Simulation summary

triclinic CrPbK2Cl6 (space group #2); r²SCAN+U+rVV10; formation energy -1.69 eV per atom
tetragonal Sn2Y4N (space group #139); r²SCAN; formation energy -1.15 eV per atom
triclinic C16H20CuMo6N6O22 (space group #2); r²SCAN+rVV10; formation energy -0.86 eV per atom
rhombohedral Nb7Zr (space group #166); r²SCAN; formation energy 0.05 eV per atom
orthorhombic Ga2ZnRh (space group #63); r²SCAN; formation energy -0.39 eV per atom
Sn2SeI2 (space group R-3m); r²SCAN+rVV10; formation energy -0.48 eV per atom
tetragonal GaAuTe2 (space group #122); r²SCAN+rVV10; formation energy -0.22 eV per atom
tetragonal BeIrAcN (space group #129); r²SCAN; formation energy -1.01 eV per atom
cubic SnRh3H (space group #221); r²SCAN; formation energy -0.30 eV per atom
orthorhombic Au6ZrSc5 (space group #71); r²SCAN; formation energy -0.79 eV per atom
cubic SnIrZr6 (space group #200); r²SCAN; formation energy -0.42 eV per atom
orthorhombic Y4La (space group #65); r²SCAN; formation energy 0.05 eV per atom
rhombohedral MnMgSe2 (space group #160); r²SCAN+rVV10; formation energy -1.17 eV per atom
tetragonal Pd3ScLa2Ge4 (space group #115); r²SCAN; formation energy -0.91 eV per atom
TiNb2Ir9 (space group P4/mmm); r²SCAN; formation energy -0.72 eV per atom
trigonal ReTlKCl6 (space group #163); r²SCAN+rVV10; formation energy -1.31 eV per atom